Computed values

[HSE06] Ba₃Mn₃Zn₃Se₈S (space group No. 1), middle pair (remark: not the ground state): shortest distance between the two S atoms = 4.287 Å
[r2SCAN] Cs₃Cd₃SCl₅Br₃ (space group No. 8), middle pair: shortest distance between the two S atoms = 5.112 Å
[r2SCAN] Pt₄Ag₂Se₇S (space group No. 5), widely separated impurity pair: shortest distance between the two S atoms = 4.390 Å